Calculations on a Ga atom (bonded to 4 O; 3.37 Å from the defect) at an O vacancy holding one H (charge +1; as H on metal; the missing O was bonded to 2 Ga and 1 Zn; nearest metals Ga at 1.8 Å, Ga at 2.2 Å, Zn at 2.4 Å, Ga at 2.9 Å and Ga at 3.1 Å) in amorphous gallium-zinc oxide (5:1 Ga:Zn) with r²SCAN (remark: not checked against measurements; a learned potential made the glass; without the cell's charged background, about 0.2 eV higher per unit of positive charge; with the core hole its sign may differ) yield an initial-state Ga 1s core-level binding energy shift relative to the Ga average in the defect-free film of -0.18 eV and a Ga 1s binding energy shift without final-state effects, relative to the same atom in the absence of the defect of 0.11 eV.